Simulation summary

TiAgF₆ (space group P2₁/c), element: Ag
functional: r2SCAN+U+V
average Hubbard interaction ⟨U⟩ by the linear-response (LR) method at the r2SCAN level: 5.05 eV
average intersite interaction V with the ligands from r2SCAN linear-response theory: 1.19 eV

cubanite (Fe₂CuS₃), element: Fe
functional: r2SCAN+U+V
average Hubbard interaction ⟨U⟩ by the linear-response (LR) method at the r2SCAN level: 5.74 eV
average intersite interaction V with the ligands from r2SCAN linear-response theory: 0.51 eV

MnF₃ (space group P2₁/c), element: Mn
functional: r2SCAN+U+V
average Hubbard interaction ⟨U⟩ by the linear-response (LR) method at the r2SCAN level: 6.35 eV
average intersite interaction V with the ligands from r2SCAN linear-response theory: 1.54 eV

CrF₂ (space group I4/mcm), element: Cr
functional: r2SCAN+U+V
average Hubbard interaction ⟨U⟩ by the linear-response (LR) method at the r2SCAN level: 5.52 eV
average intersite interaction V with the ligands from r2SCAN linear-response theory: 1.02 eV

VTcF6 (space group R-3), element: V
functional: r2SCAN+U+V
average Hubbard interaction ⟨U⟩ by the linear-response (LR) method at the r2SCAN level: 6.86 eV
average intersite interaction V with the ligands from r2SCAN linear-response theory: 1.75 eV

VReF6 (space group R-3), element: V
functional: r2SCAN+U+V
average Hubbard interaction ⟨U⟩ by the linear-response (LR) method at the r2SCAN level: 6.46 eV
average intersite interaction V with the ligands from r2SCAN linear-response theory: 1.54 eV

MnBiO₂Br (space group P4mm), element: Mn
functional: r2SCAN+U+V
average Hubbard interaction ⟨U⟩ by the linear-response (LR) method at the r2SCAN level: 5.97 eV
average intersite interaction V with the ligands from r2SCAN linear-response theory: 0.82 eV

CuO (space group P4₂/mmc), element: Cu
functional: r2SCAN+U+V
average Hubbard interaction ⟨U⟩ by the linear-response (LR) method at the r2SCAN level: 7.09 eV
average intersite interaction V with the ligands from r2SCAN linear-response theory: 0.78 eV

NiAgF₃ (space group Cmcm), element: Ni
functional: r2SCAN+U+V
average Hubbard interaction ⟨U⟩ by the linear-response (LR) method at the r2SCAN level: 6.28 eV
average intersite interaction V with the ligands from r2SCAN linear-response theory: 0.90 eV

CoNi₂K₂F₉ (space group P3m1), element: Co
functional: r2SCAN+U+V
average Hubbard interaction ⟨U⟩ by the linear-response (LR) method at the r2SCAN level: 4.77 eV
average intersite interaction V with the ligands from r2SCAN linear-response theory: 0.72 eV

MnCoF₆ (space group P1̄), element: Co
functional: r2SCAN+U+V
average Hubbard interaction ⟨U⟩ by the linear-response (LR) method at the r2SCAN level: 5.28 eV
average intersite interaction V with the ligands from r2SCAN linear-response theory: 0.96 eV

CsCuF3 (space group I4/mcm), element: Cu
functional: r2SCAN+U+V
average Hubbard interaction ⟨U⟩ by the linear-response (LR) method at the r2SCAN level: 6.37 eV
average intersite interaction V with the ligands from r2SCAN linear-response theory: 1.43 eV

Mn3W2Br12 (space group C2/m), element: W
functional: r2SCAN+U+V
average Hubbard interaction ⟨U⟩ by the linear-response (LR) method at the r2SCAN level: 2.77 eV
average intersite interaction V with the ligands from r2SCAN linear-response theory: 0.12 eV

FeNiKF₆ (space group Pmmm), element: Fe
functional: r2SCAN+U+V
average Hubbard interaction ⟨U⟩ by the linear-response (LR) method at the r2SCAN level: 4.33 eV
average intersite interaction V with the ligands from r2SCAN linear-response theory: 0.96 eV

Mn₄NBr₅ (space group P3̄m1), element: Mn
functional: r2SCAN+U+V
average Hubbard interaction ⟨U⟩ by the linear-response (LR) method at the r2SCAN level: 4.23 eV
average intersite interaction V with the ligands from r2SCAN linear-response theory: 0.31 eV

Cu₂BiTlO₄ (space group Imm2), element: Cu
functional: r2SCAN+U+V
average Hubbard interaction ⟨U⟩ by the linear-response (LR) method at the r2SCAN level: 7.25 eV
average intersite interaction V with the ligands from r2SCAN linear-response theory: 0.86 eV

zinc-blende MnS, element: Mn
functional: r2SCAN+U+V
average Hubbard interaction ⟨U⟩ by the linear-response (LR) method at the r2SCAN level: 5.60 eV
average intersite interaction V with the ligands from r2SCAN linear-response theory: 0.31 eV